- 4H-silicon carbide, defect pair of Cl at the C position and vanadium at the Si position, 4H polytype, charge +1, spin 3/2, on the quasi-cubic site of C and the quasi-cubic site of Si, about Cs symmetry, nucleus: C with 4 Si at 1.87 to 1.89 Å, 5.9 Å from the atom with the most spin: r2SCAN on HSE06 geometries (remark: in a test radical the isotropic part was over 25% off the all-electron value) A_iso(¹³C) 10.9 MHz, ¹³C anisotropic hyperfine parameter b (A∥ = a + 2b) 0.50 MHz
- hexagonal gallium nitride, Ce at the Ga position (CeGa), charge state +1, free-carrier scattering neglected, defect concentration 1 × 10²⁰ cm⁻³: PBEsol (partly with r2SCAN force constants) + T-matrix and Boltzmann transport (remark: the same calculation in r2SCAN missed its lab check on dopants that give free carriers; the defect's scattering is probably a little low) lattice thermal conductivity perpendicular to the c axis at 300 K 84.6 W/(m·K), lattice thermal conductivity along the c axis at 300 K 80.3 W/(m·K)
- C-type yttrium oxide, Hf–vacancy defect pair (HfY–VY), most stable configuration of each charge state: DFT-r2SCAN (remark: not checked against measurements) lowest of the three principal elastic dipole components, charge -2, Fermi level pinned to the VBM (positive = lattice dilation) -3.6 eV, intermediate principal value of the elastic dipole tensor (positive = expansive) for charge state -2, Fermi level at the VBM 0.5 eV, highest principal component of the elastic dipole tensor, P_max (charge state -2, Fermi level at the valence band maximum, positive for expansion of the host) 8.8 eV
- α-Ga2O3 (R-3c), As on O's site, charge +5, As relaxed off the site, like an interstitial beside a vacancy, no free-carrier scattering, 1e20 defects/cm³, averaged over directions: PBEsol (partly with r2SCAN force constants) + T-matrix and Boltzmann transport (remark: the same calculation in r2SCAN missed its lab check on dopants that give free carriers; the defect's scattering is probably a little low) lattice thermal conductivity κL at 200 K 11.1 W/(m·K), lattice thermal conductivity κL at 400 K 6.90 W/(m·K), lattice thermal conductivity κL at 600 K 5.19 W/(m·K)
- reaction Al(iPr-amd)(CH3)* → Al(CH3)* + iPr-amd* on Al/Cu-terminated θ-CuAl2(101), iPr-amd: N,N'-diisopropylacetamidinate: rev-vdW-DF2 (remark: the surface itself rearranges) Al-N separation at the saddle point for the dissociating bond 2.82 angstrom, transition-state imaginary-mode wavenumber with immobile slab atoms, sign dropped 104 1/cm, net atomic Bader charges summed over the adsorbate in the transition state -0.34 e, ZPE correction to the forward barrier 0.00 eV
- α-germanium, vacancy–F defect pair (V_Ge–Fᵢ), most stable configuration of each charge state: DD-r2SCAN relaxation volume of the defect with charge +1, electron chemical potential at the VBM -1.7 Å^3, relaxation volume for q = +1, EF at the CBM 6.0 Å^3, (dE_f/dε_∥)_min over orientations, (001) biaxial strain, tension positive, q = +1, EF = E_VBM -29 meV/%, (dE_f/dε_∥)_max over orientations, (001) biaxial strain, tension positive, q = +1, EF = E_VBM 89 meV/%, strain derivative of the defect formation energy for uniaxial stress along [110] (tensile strain positive), charge state +1, EF at the VBM, minimum over defect orientations -46 meV/%, strain coefficient of the formation energy (tension positive) for uniaxial loading along [110] with free lateral relaxation, most positive over orientations, charge +1, Fermi level at EV 89 meV/%
- sinoite (disilicon dinitride oxide), Al–O defect pair (AlSi–ON), net charge 0 e: DFT-r2SCAN Bader charge of one O atom 0.9 Å from the defect center -1.68 e, Bader charge of one O atom 2.2 Å from the defect center -1.63 e, Bader charge of one N atom 2.2 Å from the defect center -2.31 e, Bader charge of one N atom 2.3 Å from the defect center -2.31 e, average partial charge from Bader analysis of 2 silicon atoms 2.3 Å away from the defect center 3.15 e, Bader charge of one O atom 2.8 Å from the defect center -1.64 e
- gas-phase oxidative addition of CH₃CH₂I to the Rh amidinate Rh(Me-amd)(CO) to give Rh(Me-amd)(C₂H₅)I(CO), Me-amd: N,N'-dimethylacetamidinate: transition-state theory with Eckart tunneling on ωB97M-V//ωB97X-D3(BJ) (remark: this method missed its lab check on rates; overstated, as the saddle lies below the reactants; may be far slower at low pressure; backside and radical paths weren't searched) log10 per-collision reaction probability (HPL, 100 °C) -2.1, log10 per-collision reaction probability (HPL, 200 °C) -3.1, log10 per-collision reaction probability (HPL, 300 °C) -3.7, log10 per-collision reaction probability (HPL, 400 °C) -4.1
- first transition state in the aqueous cleavage of the Si-O bond of Si(CH2CH2CF3)(OH)2-OSiH3 (a cluster model of a low-k film or a silane's monolayer) by H3PO4, 3 further explicit waters, etchant at 1 mol/L, associative path; at this point: Si-O forms and 2 H transfers: ωB97M-V/SMD//B3LYP-D4 WBI of the Si–O bond to the leaving group 0.44, intrinsic atomic orbital (IAO) charge on the Si center 1.78 e, leaving O atom charge (IAO) -0.92 e, Wiberg bond index of the forming Si–O bond 0.41
- underdense amorphous InGaZnO₄ of density 5.53 g/cm³, nearest metal to an H on metal at interstitial H (charge -1): HSE06 ΔSCF on r2SCAN geometries (remark: not checked against measurements; a learned potential made the glass; without the cell's charged background, about 0.2 eV higher per unit of positive charge; most sites include a lasting rearrangement of the glass; most sites probably have a lower form) Ga 2p binding energy minus its mean value in the defect-free film (averaged over 8 Ga sites) -0.18 eV, lower end of the range of Ga 2p binding-energy shifts ΔEb at 8 Ga sites (zero at the Ga mean of the film without defects) -0.47 eV, Ga 2p core-level binding energy shift relative to the Ga average in the defect-free film (maximum over 8 sites where the atom is Ga) 0.16 eV, site-averaged gallium 2p core-electron binding energy shift (ΔCEBE) for the 4 sites bonded to 3 oxygen and 1 hydrogen atoms, relative to the gallium mean in the defect-free film -0.11 eV
- α-quartz SiO2 (P3221), Mg on Si's site next to interstitial Cu, charge +2, spin 3/2, about C1 symmetry, nucleus: O with 1 Si at 1.63 Å, 1 Cu at 1.85 Å and 1 Mg at 1.92 Å, 3.13 Å from the atom with the most spin: DD-PBE0 on HSE06 geometries ¹⁷O isotropic hyperfine coupling constant -10.9 MHz, A_dip(¹⁷O) (A∥ = A_iso + 2A_dip) -3.26 MHz, ¹⁷O CQ 4.06 MHz, Voronoi atomic spin population ρ 0.056 electrons
- initially clean Ir(100) after adsorption of 6.8 F atoms per nm², reaction F(g) → F(surface), in-plane supercell area: 1.18 nm2: r2SCAN+rVV10 (remark: this method missed its lab check) integral reaction energy at this coverage, averaged from zero coverage -3.85 eV